Computed values

compound	symmetry	system	functional	remark	result
α-alumina	-	Y_Al-Y_Al complex, in its lowest form at each charge	DD-r2SCAN	not checked against measurements	V_rel (q = 0) 25.3 Å³; biaxial strain coefficient of the formation energy, (001) plane, tensile strain positive, charge state q = 0 -928 meV/%; strain derivative of the defect formation energy for uniaxial stress along [100] (tensile strain positive), charge state 0, minimum over defect orientations -343 meV/%; strain derivative of the defect formation energy for uniaxial stress along [100] (tensile strain positive), charge state 0, maximum over defect orientations -320 meV/%
wurtzite GaN alloyed with Sr and Sn at 16.7% and 16.7% of the cation sites, respectively	-	stress-free, one quasi-random Ga32Sr8Sn8N48 cell, single domain	r2SCAN+rVV10	not checked against measurements; the gap is narrow, which makes responses unsure; linear only in small strains	stiffness coefficient C11 237 GPa; stiffness coefficient C12 110 GPa; stiffness coefficient C13 88 GPa; stiffness coefficient C33 234 GPa; stiffness coefficient C44 59 GPa
amorphous InGaZnO₄ with a surface OH density of 6.9 nm⁻²	-	band of the Hf-O stretch of OH bonded to Ga and Hf (one mode per cell) at the reacting site after the step O-HfCl3* + H2O → O-HfCl2(OH)* + HCl (earlier: HfCl4 binds at O-H and loses Cl as HCl), 1.2 nm² cell	rev-vdW-DF2	not checked against measurements; one small patch, and a learned potential made the glass; other bonds also changed, which the equation doesn't show; the product may have lower forms	out-of-plane IR intensity per cell 5.7 km/mol
wurtzite AlN	P63mc	O on N's site next to Ti on Al's site, charge -1, spin 3/2, about C1 symmetry, nucleus: Ti with 3 N at 2.06 to 2.21 Å and 1 O at 2.16 Å, part of the defect and with the most spin	DD-PBE0 on HSE06 geometries	transition-metal guests' couplings missed their lab check; much of the isotropic part may be the PAW potential's error; the orbital term is left out, and may be large	isotropic hyperfine parameter a for ⁴⁷Ti 8.02 MHz
rhombohedral lanthanum aluminate	R-3c	point defect Ru_La	HSE06	less sure for a partly filled d or f shell; r2SCAN misplaces the host's 4f levels; the host's gap may be too narrow	charge-state transition level (+3/+1) referenced to the VBM 0.95 eV; charge-state transition level (+3/+1) under the CBM 4.53 eV; charge-state transition level (+1/0) referenced to the VBM 1.79 eV; charge-state transition level (+1/0) under the CBM 3.69 eV; charge-state transition level (0/-1) referenced to the VBM 2.68 eV; charge-state transition level (0/-1) under the CBM 2.80 eV
BPSG with an atomic ratio B:P:Si = 3:2:14 (modeled as Si₂₈B₆P₄O₇₅)	-	reaction B-O + H2S → B-SH + H-O of one molecule with one B-O bond, at one 1.36 Å bond picked as typical, with the attacked B bonded to 3 O, and the leaving O to 1 B and 1 Si at an angle of 137° to the bond, with the molecule beside it, before it reacts	r2SCAN+rVV10	the glass is a bond-switching model	Bader atomic charge Q of the attacked boron centre 2.44 e; Bader charge of the leaving oxygen -1.62 e; Bader charge on the S atom of the molecule 0.05 e; AIM charge on the hydrogen atom being transferred 0.00 e
amorphous In-Zn oxide (In:Zn = 1:2)	-	Zn atom (bonded to 3 O; to 4 O without the defect; 2.47 Å from the defect) at an O vacancy (charge +2; the missing O was bonded to 1 In and 3 Zn; nearest metals Zn at 1.8 Å, In at 2.5 Å, Zn at 2.5 Å, Zn at 2.6 Å and In at 3.3 Å)	LAK on r2SCAN geometries	such values missed their lab check; a learned potential made the glass; includes a lasting rearrangement of the glass	⁶⁷Zn NQCC (C_Q) 52.3 MHz
amorphous SiO2 with 4.1 F per nm²	-	surface F atom (bonded to Si, and to Hf of the adsorbate; 0.1 Å above the adsorbate-free surface's top heavy atom) beside intact adsorbed Hf(MeCp)2Me(OMe), coverage 0.69 per nm²	r2SCAN+rVV10	one small patch, and a learned potential made the glass; the surface is metastable, as it has a lower form; partly dissociated, with a bond stretched by over 18%	bond length d(F-Si) 1.77 Å; length of the F-Hf bond to the adsorbed species 2.20 Å
baddeleyite (zirconia)	-	point defect Zrᵢ, net spin 0 μB at charge +4 and 1 μB at charge +3	HSE06	an unsure charge correction	generalised configuration coordinate offset ΔQ between the +4 and +3 charge states 1.51 amu^½ Å; maximum displacement of any atom between the q = +4 and q = +3 geometries 0.08 Å
2H-molybdenum disulfide	P6₃/mmc	point defect Ti_Mo, net spin 0 μB at charge 0 and 1 μB at charge -1	DD-r2SCAN	-	generalised configuration coordinate offset ΔQ between the 0 and -1 charge states 0.25 amu^½ Å; maximum displacement of any atom between the q = 0 and q = -1 geometries 0.01 Å
single adatom of Mg at a step of type A (square microfacet) on Al(111)	-	-	RPBE	the same calculation in r2SCAN+rVV10 missed its lab check on metal adatoms	adsorption energy at the step foot, relative to the free atom (negative = bound) -1.389 eV
aqueous conversion of [RuO2(C2H3O2)(OH)(H2O)] (trigonal bipyramidal, triplet, ligand bound by 1 carboxyl O) to [RuO2(C2H3O2)(OH)(H2O)2] (octahedral, singlet, ligand bound by 1 carboxyl O)	-	balanced by liquid water; ligand, in any protonation state: acetate	ωB97M-V/SMD//B3LYP-D4 with 12 explicit outer waters and a learned potential's vibrations	not checked against measurements; unsure by about 10 kJ/mol	standard Gibbs energy change (ΔG°, 25 °C) 27.0 kJ/mol
cubic yttrium oxide	Ia-3	F_O-V_Y complex, charge -1, spin 1/2, on the Y site with 6 O at a mean 2.28 Å, about C1 symmetry, nucleus: O with 4 Y at 2.26 to 2.32 Å, 2.79 Å from the atom with the most spin	r2SCAN on HSE06 geometries	this charge is never the stable one; in a test radical the isotropic part was over 25% off the all-electron value	isotropic hyperfine interaction with the oxygen-17 nucleus -9.94 MHz; anisotropic ¹⁷O hyperfine coupling constant b (A∥ = a + 2b) -10.3 MHz
the gas-phase ligand exchange Al(CH3CH(CH3)O)(CH3)2 + SiCl(CH3)3 → Al(CH3CH(CH3)O)(CH3)Cl + Si(CH3)4	-	-	ωB97X-D3(BJ)	-	entropy change of the reaction at 298 K and 1 bar -36.4 J/(mol K); ZPE contribution to the enthalpy of reaction 4.2 kJ/mol
an adatom of Fe on free-standing monolayer 2H-MoTe2	-	-	r2SCAN+rVV10 + SOC	the same atoms are lower as another defect; such values missed their lab check	charge-state transition level (+1/0) referenced to the VBM 0.40 eV; charge-state transition level (+1/0) under the CBM 0.64 eV; position of the +1/0 defect transition level relative to E_vac -4.55 eV; charge-state transition level (0/-1) referenced to the VBM 1.27 eV; charge-state transition level (0/-1) under the CBM -0.23 eV; position of the 0/-1 defect transition level relative to E_vac -3.68 eV
Hf₀.₅Zr₀.₅O₂ (polar orthorhombic Pca2₁) doped with Tm on 12.5% of the cation sublattice and charge-balanced by vacancies on 3.12% of O sites	-	stress-free, one quasi-random Hf14Zr14Tm4O62 cell, single domain, axis 1 the long one and 3 along the polarization as counted from fluorite	GGA-PBEsol	not checked against measurements	stiffness coefficient C11 326 GPa; stiffness coefficient C22 371 GPa; stiffness coefficient C33 375 GPa; stiffness coefficient C23 131 GPa; stiffness coefficient C13 115 GPa; stiffness coefficient C12 142 GPa